Computed values

With r2SCAN0, we obtain for Ca7Mg16GeF48 (space group P1) a formation energy of -3.93 eV per atom.

Calculations on Hf$_{2}$CuGe$_{3}$Te (space group P4/nmm) with r2SCAN+rVV10 yield a formation energy of -0.58 eV per atom.